Computed values

## InSiTe3 [P-31m, trigonal]
r2SCAN+D3(BJ) results
mean electron mass: 0.28 m_e

## Bi2CsF7 [Cmmm, orthorhombic]
r2SCAN+SOC results
remark: doubtful
mean electron mass: 0.87 m_e

## Ca2NbN3 [C2/c]
MS1 results
mean electron mass: 0.56 m_e

## As3BGa4Sb2 [R3m, rhombohedral]
HSE06 results
mean electron mass: 0.07 m_e